r2SCAN+rVV10 predicts that an amorphous solid of 31.2% In2O3, 31.2% Ga2O3, 37.5% ZnO by moles (remark: a learned potential made the glass) has a Cahill-Pohl minimum thermal conductivity at 300 K of 0.93 W/(m K), a Cahill-Pohl minimum thermal conductivity at high temperature of 1.0 W/(m K), a longitudinal speed of sound of 4.97 km/s and a transverse speed of sound of 2.57 km/s. r2SCAN+rVV10 predicts that a-Zr0.47Ti0.31Hf0.11Y0.11Ox (remark: a learned potential made the glass) has a Cahill-Pohl minimum thermal conductivity at 300 K of 1.1 W/(m K), a Cahill-Pohl minimum thermal conductivity at high temperature of 1.2 W/(m K), a longitudinal speed of sound of 5.69 km/s and a transverse speed of sound of 2.98 km/s. r2SCAN+rVV10 gives a-Hf0.46La0.39Zr0.15Ox (remark: a learned potential made the glass) a Cahill-Pohl minimum thermal conductivity at 300 K of 0.83 W/(m K), a Cahill-Pohl minimum thermal conductivity at high temperature of 0.92 W/(m K), a longitudinal speed of sound of 4.78 km/s and a transverse speed of sound of 2.40 km/s. r2SCAN+rVV10 predicts that a-Hf0.67Si0.18Bi0.15Ox (remark: a learned potential made the glass) has a Cahill-Pohl minimum thermal conductivity at 300 K of 0.80 W/(m K), a Cahill-Pohl minimum thermal conductivity at high temperature of 0.87 W/(m K), a longitudinal speed of sound of 4.25 km/s and a transverse speed of sound of 2.26 km/s. r2SCAN+rVV10 predicts that a-Ge–Sb–Te–Se (44 at.% Ge, 20 at.% Sb, 30 at.% Te and 6 at.% Se) (remark: a learned potential made the glass; its conductivities tend to be high) has a Cahill-Pohl minimum thermal conductivity at 300 K of 0.33 W/(m K), a Cahill-Pohl minimum thermal conductivity at high temperature of 0.33 W/(m K), a longitudinal speed of sound of 2.75 km/s and a transverse speed of sound of 1.51 km/s. r2SCAN+rVV10 gives a-AlSiZrOx (Al:Si:Zr = 80:14:6) (remark: a learned potential made the glass) a Cahill-Pohl minimum thermal conductivity at 300 K of 1.4 W/(m K), a Cahill-Pohl minimum thermal conductivity at high temperature of 1.8 W/(m K), a longitudinal speed of sound of 7.67 km/s and a transverse speed of sound of 4.12 km/s. r2SCAN+rVV10 gives amorphous Ta50Bi30Ti20 oxide (remark: a learned potential made the glass) a Cahill-Pohl minimum thermal conductivity at 300 K of 0.70 W/(m K), a Cahill-Pohl minimum thermal conductivity at high temperature of 0.74 W/(m K), a longitudinal speed of sound of 3.68 km/s and a transverse speed of sound of 2.02 km/s. r2SCAN+rVV10 gives a-Ge–As–Sb–Te (41 at.% Ge, 20 at.% As, 8 at.% Sb and 31 at.% Te) (remark: a learned potential made the glass; its conductivities tend to be high) a Cahill-Pohl minimum thermal conductivity at 300 K of 0.35 W/(m K), a Cahill-Pohl minimum thermal conductivity at high temperature of 0.36 W/(m K), a longitudinal speed of sound of 2.84 km/s and a transverse speed of sound of 1.59 km/s. r2SCAN+rVV10 predicts that a-GaSiOx (Ga:Si = 85:15) (remark: a learned potential made the glass) has a Cahill-Pohl minimum thermal conductivity at 300 K of 1.1 W/(m K), a Cahill-Pohl minimum thermal conductivity at high temperature of 1.2 W/(m K), a longitudinal speed of sound of 5.57 km/s and a transverse speed of sound of 2.93 km/s. r2SCAN+rVV10 gives a-Al-Zr-Si-O-N (cation ratio Al:Zr:Si = 70:24:6, N/(N+O) = 0.5) (remark: a learned potential made the glass) a Cahill-Pohl minimum thermal conductivity at 300 K of 1.4 W/(m K), a Cahill-Pohl minimum thermal conductivity at high temperature of 1.8 W/(m K), a longitudinal speed of sound of 7.72 km/s and a transverse speed of sound of 4.29 km/s. r2SCAN+rVV10 predicts that a-Ge–As–Se (17 at.% Ge, 28 at.% As and 55 at.% Se) (remark: a learned potential made the glass; its conductivities tend to be high) has a Cahill-Pohl minimum thermal conductivity at 300 K of 0.27 W/(m K), a Cahill-Pohl minimum thermal conductivity at high temperature of 0.28 W/(m K), a longitudinal speed of sound of 2.25 km/s and a transverse speed of sound of 1.23 km/s. r2SCAN+rVV10 predicts that a-Ga0.29Ge0.29In0.29Zn0.13Ox (remark: a learned potential made the glass) has a Cahill-Pohl minimum thermal conductivity at 300 K of 0.92 W/(m K), a Cahill-Pohl minimum thermal conductivity at high temperature of 1.0 W/(m K), a longitudinal speed of sound of 4.87 km/s and a transverse speed of sound of 2.58 km/s. r2SCAN+rVV10 gives a-Zr0.5Al0.28Hf0.16Nb0.06Ox (remark: a learned potential made the glass) a Cahill-Pohl minimum thermal conductivity at 300 K of 1.1 W/(m K), a Cahill-Pohl minimum thermal conductivity at high temperature of 1.3 W/(m K), a longitudinal speed of sound of 5.89 km/s and a transverse speed of sound of 3.08 km/s. r2SCAN+rVV10 gives a-Ge–Te–S (31 at.% Ge, 33 at.% Te and 36 at.% S) (remark: a learned potential made the glass; its conductivities tend to be high) a Cahill-Pohl minimum thermal conductivity at 300 K of 0.29 W/(m K), a Cahill-Pohl minimum thermal conductivity at high temperature of 0.29 W/(m K), a longitudinal speed of sound of 2.47 km/s and a transverse speed of sound of 1.36 km/s. r2SCAN+rVV10 predicts that a-Si-Ca-O-N (cation ratio Si:Ca = 63:37, N/(N+O) = 0.48) (remark: a learned potential made the glass) has a Cahill-Pohl minimum thermal conductivity at 300 K of 1.2 W/(m K), a Cahill-Pohl minimum thermal conductivity at high temperature of 1.5 W/(m K), a longitudinal speed of sound of 7.10 km/s and a transverse speed of sound of 3.93 km/s. r2SCAN+rVV10 gives a-Si0.55K0.23Mg0.22Ox (remark: a learned potential made the glass) a Cahill-Pohl minimum thermal conductivity at 300 K of 0.94 W/(m K), a Cahill-Pohl minimum thermal conductivity at high temperature of 1.1 W/(m K), a longitudinal speed of sound of 5.25 km/s and a transverse speed of sound of 3.08 km/s. r2SCAN+rVV10 gives a-Si–Te–S (29 at.% Si, 39 at.% Te and 32 at.% S) (remark: a learned potential made the glass; its conductivities tend to be high) a Cahill-Pohl minimum thermal conductivity at 300 K of 0.26 W/(m K), a Cahill-Pohl minimum thermal conductivity at high temperature of 0.26 W/(m K), a longitudinal speed of sound of 2.28 km/s and a transverse speed of sound of 1.26 km/s. r2SCAN+rVV10 predicts that amorphous As27Sb23Se50 (remark: a learned potential made the glass; its conductivities tend to be high) has a Cahill-Pohl minimum thermal conductivity at 300 K of 0.27 W/(m K), a Cahill-Pohl minimum thermal conductivity at high temperature of 0.28 W/(m K), a longitudinal speed of sound of 2.30 km/s and a transverse speed of sound of 1.21 km/s. r2SCAN+rVV10 predicts that a-Si–B–N–O (30 at.% Si, 42 at.% B, 19 at.% N and 9 at.% O, 2.638 g/cc) (remark: a learned potential made the glass) has a Cahill-Pohl minimum thermal conductivity at 300 K of 1.6 W/(m K), a Cahill-Pohl minimum thermal conductivity at high temperature of 2.3 W/(m K), a longitudinal speed of sound of 9.47 km/s and a transverse speed of sound of 5.48 km/s. r2SCAN+rVV10 gives a-As–Te–Se (13 at.% As, 31 at.% Te and 56 at.% Se) (remark: a learned potential made the glass; its conductivities tend to be high) a Cahill-Pohl minimum thermal conductivity at 300 K of 0.23 W/(m K), a Cahill-Pohl minimum thermal conductivity at high temperature of 0.23 W/(m K), a longitudinal speed of sound of 2.05 km/s and a transverse speed of sound of 1.09 km/s. r2SCAN+rVV10 gives amorphous Zn58Ga32Si10 oxide (remark: a learned potential made the glass) a Cahill-Pohl minimum thermal conductivity at 300 K of 0.97 W/(m K), a Cahill-Pohl minimum thermal conductivity at high temperature of 1.1 W/(m K), a longitudinal speed of sound of 5.19 km/s and a transverse speed of sound of 2.65 km/s. r2SCAN+rVV10 gives a-Ga–Ge–Si–Se (28 at.% Ga, 8 at.% Ge, 20 at.% Si and 44 at.% Se) (remark: a learned potential made the glass; its conductivities tend to be high) a Cahill-Pohl minimum thermal conductivity at 300 K of 0.50 W/(m K), a Cahill-Pohl minimum thermal conductivity at high temperature of 0.52 W/(m K), a longitudinal speed of sound of 3.72 km/s and a transverse speed of sound of 2.15 km/s. r2SCAN+rVV10 predicts that amorphous tin zinc oxide (Sn0.62Zn0.38O1.62) (remark: a learned potential made the glass) has a Cahill-Pohl minimum thermal conductivity at 300 K of 0.94 W/(m K), a Cahill-Pohl minimum thermal conductivity at high temperature of 1.1 W/(m K), a longitudinal speed of sound of 5.09 km/s and a transverse speed of sound of 2.55 km/s. r2SCAN+rVV10 predicts that a-Si0.51Y0.25La0.18Zr0.06Ox (remark: a learned potential made the glass) has a Cahill-Pohl minimum thermal conductivity at 300 K of 0.94 W/(m K), a Cahill-Pohl minimum thermal conductivity at high temperature of 1.1 W/(m K), a longitudinal speed of sound of 5.26 km/s and a transverse speed of sound of 2.83 km/s. r2SCAN+rVV10 gives a-Al-Si-O-N (cation ratio Al:Si = 63:37, N/(N+O) = 0.5) (remark: a learned potential made the glass) a Cahill-Pohl minimum thermal conductivity at 300 K of 1.5 W/(m K), a Cahill-Pohl minimum thermal conductivity at high temperature of 2.1 W/(m K), a longitudinal speed of sound of 8.84 km/s and a transverse speed of sound of 5.01 km/s. r2SCAN+rVV10 predicts that a-Si0.134B0.866:H (33 at.% H, 1.526 g/cc) (remark: a learned potential made the glass) has a Cahill-Pohl minimum thermal conductivity at 300 K of 1.5 W/(m K), a Cahill-Pohl minimum thermal conductivity at high temperature of 1.9 W/(m K), a longitudinal speed of sound of 6.97 km/s and a transverse speed of sound of 4.27 km/s. r2SCAN+rVV10 gives a-Si–As–Te (23 at.% Si, 17 at.% As and 60 at.% Te) (remark: a learned potential made the glass; its conductivities tend to be high) a Cahill-Pohl minimum thermal conductivity at 300 K of 0.25 W/(m K), a Cahill-Pohl minimum thermal conductivity at high temperature of 0.25 W/(m K), a longitudinal speed of sound of 2.24 km/s and a transverse speed of sound of 1.24 km/s. r2SCAN+rVV10 gives a-Pb0.29Zn0.17La0.1Te0.44Ox (remark: a learned potential made the glass) a Cahill-Pohl minimum thermal conductivity at 300 K of 0.49 W/(m K), a Cahill-Pohl minimum thermal conductivity at high temperature of 0.50 W/(m K), a longitudinal speed of sound of 2.92 km/s and a transverse speed of sound of 1.54 km/s. r2SCAN+rVV10 gives a-Si-Ca-O-N (cation ratio Si:Ca = 77:23, N/(N+O) = 0.18) (remark: a learned potential made the glass) a Cahill-Pohl minimum thermal conductivity at 300 K of 1.1 W/(m K), a Cahill-Pohl minimum thermal conductivity at high temperature of 1.3 W/(m K), a longitudinal speed of sound of 6.34 km/s and a transverse speed of sound of 3.63 km/s. r2SCAN+rVV10 predicts that amorphous Ta50Ti30Bi20 oxide (remark: a learned potential made the glass) has a Cahill-Pohl minimum thermal conductivity at 300 K of 0.79 W/(m K), a Cahill-Pohl minimum thermal conductivity at high temperature of 0.85 W/(m K), a longitudinal speed of sound of 4.11 km/s and a transverse speed of sound of 2.24 km/s. r2SCAN+rVV10 predicts that amorphous Ge7Se62Te31 (remark: a learned potential made the glass; its conductivities tend to be high) has a Cahill-Pohl minimum thermal conductivity at 300 K of 0.24 W/(m K), a Cahill-Pohl minimum thermal conductivity at high temperature of 0.24 W/(m K), a longitudinal speed of sound of 2.13 km/s and a transverse speed of sound of 1.15 km/s. r2SCAN+rVV10 predicts that a-Zr0.6Y0.4Ox (remark: a learned potential made the glass) has a Cahill-Pohl minimum thermal conductivity at 300 K of 1.0 W/(m K), a Cahill-Pohl minimum thermal conductivity at high temperature of 1.2 W/(m K), a longitudinal speed of sound of 5.78 km/s and a transverse speed of sound of 3.01 km/s.